| crystal | symmetry | case | theory | remark | average electron effective mass [m0] |
|---|---|---|---|---|---|
| tetragonal chromium(II) oxide | P4<sub>2</sub>/mmc, no. 131 | -2.4% biaxial strain in the (001) plane, other dimensions held | r²SCAN | - | 0.84 |
| rhombohedral Cd<sub>6</sub>MgTe<sub>7</sub> | R3m, no. 160 | - | GGA-PBEsol | - | 0.07 |
| monoclinic PbGe<sub>2</sub>Br<sub>6</sub> | C2/m, no. 12 | - | HSE | - | 0.41 |
| CdBr2 | - | sheet | GLLB-SC | - | 0.44 |
| triclinic ordered CuIn<sub>0.5</sub>Al<sub>0.5</sub>SSe | P1, no. 1 | - | PBEsol+D3(BJ) | - | 0.10 |
| Ag2CaGeS2Se2 | Fmm2 | - | GGA-PBEsol | - | 0.17 |
| CaIn2SiO6 | Cc | - | EV93 | - | 0.39 |
| In2Ga3P4Sb | Cm | +2.4% uniaxial strain along [010], other dimensions held | GGA-PBEsol | - | 0.05 |
| trigonal ordered Hg<sub>0.375</sub>Mg<sub>0.625</sub>S<sub>0.875</sub>Se<sub>0.125</sub> | P3m1, no. 156 | - | HSE | - | 0.21 |
| Sr2Ba2Mg2P2BiSb | Cm | - | r²SCAN | doubtful | 0.23 |
| trigonal CaBa<sub>2</sub>Se<sub>3</sub> | P-3m1, no. 164 | - | TASK | - | 0.42 |
| rhombohedral In<sub>4</sub>HgP<sub>4</sub>Se | R3m, no. 160 | - | EV93 | - | 0.08 |